| Compound | Case | Method | Remark | Result |
|---|---|---|---|---|
| α-cristobalite SiO2(101) with 4.9 single silanols per nm² | Cl atom (in CH3Cl3MoO; bonded to Mo; accepting an H bond from O; one of 3 alike) of the adsorbed product of the step O-MoCl4* + MeOH → O-MoCl3(OMe)* + HCl (earlier: MoCl5 binds at O-H and loses Cl as HCl), coverage 0.61 per nm² | PBEsol ΔSCF on r2SCAN+rVV10 geometries | not checked against measurements; the product may have lower forms | Cl 2p3/2 binding energy shift relative to Cl bonded to H in gas-phase HCl -2.91 eV |
| hydroxylated ($\bar{1}$11) surface of monoclinic HfO$_{2}$ with 2.3 terminal and 2.3 bridging OH groups per nm² | Cl atom (bonded to Zr) of intact adsorbed ZrCl4, θ = 0.76 nm⁻² | PBEsol ΔSCF on r2SCAN+rVV10 geometries | not checked against measurements; at best metastable, as a reacted form is lower; a bond of the surface opens | Cl 2p3/2 binding energy shift relative to Cl bonded to Zr in gas-phase ZrCl$_{4}$ -2.62 eV |
| Ru(0001)-p(2×2)-O (θ = 1/4, hcp sites) | Cl atom (in Cl2Ge; bonded to Ge) of reacted GeCl4 (split into Cl2Ge (on O and Ru) and 2 × Cl (on Ru)), θ = 0.99 nm⁻² | r2SCAN ΔSCF on r2SCAN+rVV10 geometries | not checked against measurements; other products may be lower | ΔBE(Cl 2p3/2) vs. Cl bonded to Ge in GeCl$_{4}$(g) (adsorbate-free surface work function Φ added) -2.84 eV; initial-state term of ΔE$_{B}$(Cl 2p3/2) relative to Cl attached to Ge in GeCl$_{4}$ gas, after adding the work function Φ of the adsorbate-free surface -0.58 eV; final-state contribution to the Cl 2p3/2 core-level shift relative to Cl bonded to Ge in gas-phase GeCl$_{4}$, with the work function of the adsorbate-free surface added -2.26 eV |
| pristine p(2×2)-reconstructed Si(100) with buckled dimers | Cl atom (bonded to S, and to Si of the surface; one of 2 alike) of intact adsorbed SOCl2, θ = 0.85 nm⁻² | PBEsol ΔSCF on r2SCAN+rVV10 geometries | not checked against measurements; at best metastable, as a reacted form is lower; a bond of the surface opens; less sure, as electrons probably drifted into a level that the hole pulls down | Cl 2p3/2 binding energy shift relative to Cl bonded to S in gas-phase SOCl$_{2}$ -2.19 eV |
| α-Al$_{2}$O$_{3}$ (0001) (hydroxylated, bridging OH: 15.3 nm⁻²) | Cl atom (in Cl5Si2; bonded to Si; accepting an H bond from O; Cl-Si 2.19 Å; one of 3 alike) of the adsorbed product of the step O-H* + Si2Cl6 → O-Si(SiCl3)Cl2* + HCl (SiCl3 = trichlorosilyl), θ = 0.73 nm⁻² | r2SCAN ΔSCF on r2SCAN+rVV10 geometries | not checked against measurements; the product may have lower forms | Cl 2p3/2 binding energy shift relative to Cl bonded to Si in gas-phase Si$_{2}$Cl$_{6}$ -4.01 eV; initial-state part of BE(Cl 2p3/2) − BE(2p3/2 of Si-bonded Cl in Si$_{2}$Cl$_{6}$ gas) -2.98 eV; screening term in ΔE$_{B}$(Cl 2p3/2) relative to Si-bound Cl in Si$_{2}$Cl$_{6}$(g) -1.03 eV |